Computed values

Compound	System	Functional	Remark	Result
Ru(0001) with a quarter monolayer of atomic oxygen adsorbed at hcp hollows in a (2×2) arrangement	surface Ru atom (bonded to H, O and 9 Ru, and to B of the adsorbate; 1.0 Å below the adsorbate-free surface's top heavy atom) beside intact adsorbed BH3, coverage 0.99 per nm²	RPBE ΔSCF on r2SCAN+rVV10 geometries	its lab check passed, but had no case like this; at best metastable, as a reacted form is lower	Ru 3d5/2 core-electron binding energy (CEBE) from E_F on a scale anchored to one measured line 280.24 eV; ΔBE(Ru 3d5/2) vs. the substrate peak 0.25 eV
clean (110) surface of RuAl	surface Ru atom (bonded to 6 Al and 4 Ru, and to O and C of the adsorbate; 0.1 Å above the adsorbate-free surface's top heavy atom; one of 2 alike) beside reacted Cr(CO)6 (split into C5CrO5 (on Al and Ru) and CO (on Al and Ru)), coverage 1.00 per nm²	RPBE ΔSCF on r2SCAN+rVV10 geometries	its lab check passed, but had no case like this; its calibration, in a metal, may not carry over; other products may be lower	Ru 3d5/2 core-electron binding energy (CEBE) from E_F on a scale anchored to one measured line 278.92 eV